First-principles data

| crystal | system | theory | remark | zinc-67 quadrupolar coupling C_Q [MHz] |
|---|---|---|---|---|
| amorphous phase of InGaZnO$_{4}$ (270 K/ps quench) | Zn atom (bonded to 4 O at 1.91 to 2.08 Å), defect-free, quenched sample 6 | LAK on r²SCAN geometries | such values missed their lab check; a learned potential made the glass; the sign means little, as η is near 1 | 19.0 |